Computed values

Li2HgSBr2 in Cmc21, no. 36 / r2SCAN+rVV10 / theoretical band gap 3.8 eV
TlBiSe2 in R-3m / r2SCAN+rVV10 / theoretical band gap 0.6 eV